Within r2SCAN, calcite-type NiCO$_{3}$ (uniaxial strain ε = +2% along [11$\bar{2}$0]) is found to have a mean transverse strain ε$_{trans}$ of -0.611 %. Within PBE, In3GaS6 (space group R3) (+0.75% uniaxial strain along [11-20]) is found to have a mean transverse strain ε$_{trans}$ of -0.261 %.